Simulation summary

formula, symmetry, functional, cell volume per atom [Å³/atom]
trigonal PtTeS, P3m1, r²SCAN+rVV10, 21.0
tetragonal scandium iridium germanide ScIr₄Ge₂, P4₂/mnm, r²SCAN, 16.0